DFT results

Q: What does r2SCAN with the coupling to phonons give for BaSn (Cmcm)?
A: The Sommerfeld constant γ from r2SCAN is 1.33 mJ/(mol K²).

Q: What does rev-vdW-DF2 give for TlBiTe2 (R-3m)?
A: The crystal density is 7.89 g/cc and the E_compound − E_competing phases is -35 meV/atom.
Experiment gives it a density of 8.06 g/cm³.

Task: estimate the HSE06 result for PbAl2Te4 (I422).
Answer: calculated Eg 1.45 eV

Task: estimate the Meep, on r2SCAN with the gap of HSE06 result for olivine-type Mn2SiS4 (Pnma).
Answer: wire-grid polarizer extinction ratio at 193 nm 37.0 dB and transmittance of the wire-grid polariser at a wavelength of 193 nm 21 %

Q: What does r2SCAN give for NaLi4F5 (R-3m)?
A: The crystal density is 2.77 g/cc, the E_compound − E_competing phases is 26 meV/atom and the cohesive energy is 4.27 eV atom⁻¹.

Q: What does r2SCAN give for KTiAs (P4/nmm)?
A: The bulk modulus is 14 GPa.

Task: estimate the r2SCAN+rVV10 result for Sr9Y2O12 (P-3m1).
Answer: bulk modulus 107 GPa

Q: What does PBEsol give for TiTaRe2 (R-3m)?
A: The crystal density is 16.25 g/cc, the E_compound − E_competing phases is 11 meV/atom and the total DOS at the Fermi energy is 0.49 per eV per atom.